Simulation summary

(2×1)-O/Mo(110) with 1/2 ML of O at 3-fold sites, reaction aniline → C6H6N* + H* (by C-H scission, with the H going to the surface's O), 1.12 nm² cell, gas at 10 Pa; transition-state theory on r2SCAN+rVV10 (remark: this method missed its lab check on sticking probabilities; with estimated vibrations); log₁₀ of the Arrhenius prefactor for the surface reaction starting from the adsorbed state, in s⁻¹, at 250 °C 12.7; log10 of the forward rate constant from the adsorbed state (s⁻¹) at 250 °C 3.3
amorphous MoO₃ with 4.1 OH/nm² (model of the native oxide on Mo), reaction O-H* + MoO2(acac)2 → O-MoO(OH)(acac)2* (MoO2(acac)2 = bis(acetylacetonato)dioxomolybdenum), 1.46 nm² cell, gas at 10 Pa; transition-state theory on r2SCAN+rVV10 (remark: this method missed its lab check on sticking probabilities; an upper limit; from a constrained structure, not a true saddle; one patch of a glass that a learned potential made; with estimated vibrations); log₁₀ of the Arrhenius prefactor for the surface reaction starting from the adsorbed state, in s⁻¹, at 250 °C 11.1; log10 of the forward rate constant from the adsorbed state (s⁻¹) at 250 °C 2.8
disordered RuO2 layer on Ru(0001), with 3.8 OH per nm² (a model of ruthenium's native oxide), reaction [C2H3O2]* + Ru(tmm)(CO)3 → [C2H3O2]Ru(tmm)(CO)2* + CO (Ru(tmm)(CO)3 = tricarbonyl(trimethylenemethane)ruthenium) at a full inhibitor layer of acetic acid (bound by AcOH + OH* → C2H3O2* + H2O; 3.8 per nm²), less one molecule per cell,, 1.57 nm² cell, gas at 10 Pa; transition-state theory on r2SCAN+rVV10 (remark: not checked against measurements; an unconfirmed saddle; one patch of a glass that a learned potential made; the reference layer relaxed to a lower form; with estimated vibrations); log₁₀ of the Arrhenius prefactor for the surface reaction starting from the adsorbed state, in s⁻¹, at 250 °C 12.4; log10 of the forward rate constant from the adsorbed state (s⁻¹) at 250 °C -8.4
pristine W(110), reaction Hf(NMe2)4 → Hf(NMe2)3* + NMe2* (Hf(NMe2)4 = tetrakis(dimethylamido)hafnium) at a full inhibitor layer of N,N-dimethylaniline (bound by PhNMe2 → C8H10N* + ½ H2; 2.0 per nm²), 1.48 nm² cell, gas at 10 Pa; transition-state theory on r2SCAN+rVV10 (remark: not checked against measurements; from a constrained structure, not a true saddle; with estimated vibrations); log₁₀ of the Arrhenius prefactor for the surface reaction starting from the adsorbed state, in s⁻¹, at 250 °C 8.2; log10 of the forward rate constant from the adsorbed state (s⁻¹) at 250 °C -18.2
bare Ru(0001), reaction [C6H17N2Si]* + Hf(OtBu)4 → OtBu* + [C6H17N2Si]Hf(OtBu)3* (Hf(OtBu)4 = tetrakis(tert-butoxo)hafnium) at a full inhibitor layer of bis(dimethylamino)dimethylsilane (bound by SiMe2(NMe2)2 → SiC6H17N2* + ½ H2; 1.9 per nm²), less one molecule per cell,, 1.57 nm² cell, gas at 10 Pa; transition-state theory on r2SCAN+rVV10 (remark: not checked against measurements; from a constrained structure, not a true saddle; with estimated vibrations); log₁₀ of the Arrhenius prefactor for the surface reaction starting from the adsorbed state, in s⁻¹, at 250 °C 11.8; log10 of the forward rate constant from the adsorbed state (s⁻¹) at 250 °C -16.5
amorphous SiO₂ with 4.1 OH/nm², reaction Mo(CO)6 → Mo(CO)5* + CO at a full inhibitor layer of pivalic acid (bound by tBuCOOH + OH* → C5H9O2* + H2O; 2.8 per nm²), 1.45 nm² cell, gas at 10 Pa; transition-state theory on r2SCAN+rVV10 (remark: not checked against measurements; one patch of a glass that a learned potential made; the slab has a lower form; with estimated vibrations); log₁₀ of the Arrhenius prefactor for the surface reaction starting from the adsorbed state, in s⁻¹, at 250 °C 12.1; log10 of the forward rate constant from the adsorbed state (s⁻¹) at 250 °C -7.1
amorphous HfO₂ with 6.7 OH/nm², reaction SnCl4 → SnCl3* + Cl*, 1.19 nm² cell, gas at 10 Pa; transition-state theory on r2SCAN+rVV10 (remark: this method missed its lab check on sticking probabilities; one patch of a glass that a learned potential made); log₁₀ of the Arrhenius prefactor for the surface reaction starting from the adsorbed state, in s⁻¹, at 250 °C 12.3; log10 of the forward rate constant from the adsorbed state (s⁻¹) at 250 °C 3.9
β-Si3N4(0001) with 6.0 OH and 6.0 NH per nm², reaction N-H* + HfI4 → N-HfI3* + HI, 1.50 nm² cell, gas at 10 Pa; transition-state theory on r2SCAN+rVV10 (remark: this method missed its lab check on sticking probabilities; includes a surface proton's move; other bonds change too; the saddle may be that of another motion; the slab has a lower form; with estimated vibrations); log₁₀ of the Arrhenius prefactor for the surface reaction starting from the adsorbed state, in s⁻¹, at 250 °C 13.4; log10 of the forward rate constant from the adsorbed state (s⁻¹) at 250 °C -9.1
OH/H-terminated Si(100)-(2×1) (one of each per dimer, all OH on the same side of the dimer row), reaction O-H* + MoO2Cl2 → O-MoOCl2(OH)*, 1.18 nm² cell, gas at 10 Pa; transition-state theory on r2SCAN+rVV10 (remark: this method missed its lab check on sticking probabilities; a higher saddle may lie on the way; an unconfirmed saddle; from a constrained structure, not a true saddle; with estimated vibrations); log₁₀ of the Arrhenius prefactor for the surface reaction starting from the adsorbed state, in s⁻¹, at 250 °C 12.4; log10 of the forward rate constant from the adsorbed state (s⁻¹) at 250 °C 3.3
pristine Cu(111), reaction Hf(NMe2)4 → C8H23HfN4* + H* (by C-H scission; Hf(NMe2)4 = tetrakis(dimethylamido)hafnium) at a full inhibitor layer of hexanethiol (bound by HexSH → C6H13S* + ½ H2; 6.1 per nm²), 1.48 nm² cell, gas at 10 Pa; transition-state theory on r2SCAN+rVV10 (remark: not checked against measurements; a surface atom is drawn up, over an unknown barrier; an inhibitor lifts off the surface, over an unknown barrier; from a constrained structure, not a true saddle; includes a rearrangement of the surface; with estimated vibrations); log₁₀ of the Arrhenius prefactor for the surface reaction starting from the adsorbed state, in s⁻¹, at 250 °C 9.9; log10 of the forward rate constant from the adsorbed state (s⁻¹) at 250 °C -32.2
amorphous Al₂O₃ with 7.2 OH/nm², reaction Mo(C6H6)2 → Mo(C6H6)* + C6H6 at a full inhibitor layer of bis(dimethylamino)dimethylsilane (bound by SiMe2(NMe2)2 + H* → SiC4H12N* + C2H7N; 1.8 per nm²), 1.11 nm² cell, gas at 10 Pa; transition-state theory on r2SCAN+rVV10 (remark: not checked against measurements; from a constrained structure, not a true saddle; one patch of a glass that a learned potential made; the slab has a lower form; with estimated vibrations); log₁₀ of the Arrhenius prefactor for the surface reaction starting from the adsorbed state, in s⁻¹, at 250 °C 13.5; log10 of the forward rate constant from the adsorbed state (s⁻¹) at 250 °C -2.2
W native oxide, modeled as a-WO₃ with 4.1 OH/nm², reaction MoO2Br2 → MoO2Br* + Br*, 1.46 nm² cell, gas at 10 Pa; transition-state theory on r2SCAN+rVV10 (remark: this method missed its lab check on sticking probabilities; a lower path may exist; a structure isn't fully relaxed; one patch of a glass that a learned potential made; the saddle may be that of another motion; with estimated vibrations); log₁₀ of the Arrhenius prefactor for the surface reaction starting from the adsorbed state, in s⁻¹, at 250 °C 12.1; log10 of the forward rate constant from the adsorbed state (s⁻¹) at 250 °C 9.2
clean (100) surface of TiN, reaction Ru(dmbd)(CO)3 → Ru(CO)3* + dmbd* (Ru(dmbd)(CO)3 = tricarbonyl(2,3-dimethylbutadiene)ruthenium) at a full inhibitor layer of acetic acid (bound by AcOH → C2H3O2* + ½ H2; 5.6 per nm²), 1.78 nm² cell, gas at 10 Pa; transition-state theory on r2SCAN+rVV10 (remark: not checked against measurements; from a constrained structure, not a true saddle; its electronic state is in doubt; with estimated vibrations); log₁₀ of the Arrhenius prefactor for the surface reaction starting from the adsorbed state, in s⁻¹, at 250 °C 11.1; log10 of the forward rate constant from the adsorbed state (s⁻¹) at 250 °C -29.6
Cu native-oxide surrogate, Cu₂O(100) with 5.6 bridging OH per square nanometer, reaction [C2H3O2]* + Hf(NMe2)4 → NMe2* + [C2H3O2]Hf(NMe2)3* (Hf(NMe2)4 = tetrakis(dimethylamido)hafnium) at a full inhibitor layer of acetic acid (bound by AcOH + OH* → C2H3O2* + H2O; 5.6 per nm²), less one molecule per cell,, 1.43 nm² cell, gas at 10 Pa; transition-state theory on r2SCAN+rVV10 (remark: not checked against measurements; from a constrained structure, not a true saddle; the top lies beyond the product, and no barrier on the way was located; with estimated vibrations); log₁₀ of the Arrhenius prefactor for the surface reaction starting from the adsorbed state, in s⁻¹, at 250 °C 13.1
m-ZrO₂(1̄11) hydroxylated with 4.5 bridging OH nm⁻², reaction O-[C3H9Si]* + Hf(NMe2)4 → O-Hf(NMe2)3* + [C3H9Si]NMe2 (Hf(NMe2)4 = tetrakis(dimethylamido)hafnium) at a full inhibitor layer of (dimethylamino)trimethylsilane (bound by SiMe3(NMe2) + H* → SiC3H9* + C2H7N; 3.0 per nm²), less one molecule per cell,, 1.33 nm² cell, gas at 10 Pa; transition-state theory on r2SCAN+rVV10 (remark: not checked against measurements; from a constrained structure, not a true saddle; with estimated vibrations); log₁₀ of the Arrhenius prefactor for the surface reaction starting from the adsorbed state, in s⁻¹, at 250 °C 13.1; log10 of the forward rate constant from the adsorbed state (s⁻¹) at 250 °C -4.1
(0001) surface of wurtzite CoO bearing 5.7 bridging OH groups per square nanometre, representing cobalt native oxide, reaction HfCl4 → HfCl3* + Cl* at a full inhibitor layer of butanethiol (bound by BuSH + OH* → C4H9S* + H2O; 5.7 per nm²), 1.40 nm² cell, gas at 10 Pa; transition-state theory on r2SCAN+rVV10 (remark: not checked against measurements; a structure isn't fully relaxed; from a constrained structure, not a true saddle; with estimated vibrations); log₁₀ of the Arrhenius prefactor for the surface reaction starting from the adsorbed state, in s⁻¹, at 250 °C 11.7; log10 of the forward rate constant from the adsorbed state (s⁻¹) at 250 °C -18.1
amorphous Ta₂O₅ with 4.7 OH/nm², reaction Ru(tmm)(CO)3 → Ru(tmm)(CO)2* + CO (Ru(tmm)(CO)3 = tricarbonyl(trimethylenemethane)ruthenium) at a full inhibitor layer of butanethiol (bound by BuSH + OH* → C4H9S* + H2O; 3.1 per nm²), less one molecule per cell,, 1.27 nm² cell, gas at 10 Pa; transition-state theory on r2SCAN+rVV10 (remark: not checked against measurements; an unconfirmed saddle; one patch of a glass that a learned potential made; the slab has a lower form; with estimated vibrations); log₁₀ of the Arrhenius prefactor for the surface reaction starting from the adsorbed state, in s⁻¹, at 250 °C 12.8; log10 of the forward rate constant from the adsorbed state (s⁻¹) at 250 °C -8.5
clean C54-TiSi₂(001) surface, reaction Hf(NMe2)4 → C8H23HfN4* + H* (by C-H scission; Hf(NMe2)4 = tetrakis(dimethylamido)hafnium) at a full inhibitor layer of aniline (bound by aniline → C6H6N* + H*; 4.5 per nm²), less one molecule per cell,, 1.57 nm² cell, gas at 10 Pa; transition-state theory on r2SCAN+rVV10 (remark: not checked against measurements; other bonds change too; the inhibitors move aside, over an unknown barrier; the slab has a lower form; with estimated vibrations); log₁₀ of the Arrhenius prefactor for the surface reaction starting from the adsorbed state, in s⁻¹, at 250 °C 8.1; log10 of the forward rate constant from the adsorbed state (s⁻¹) at 250 °C -11.5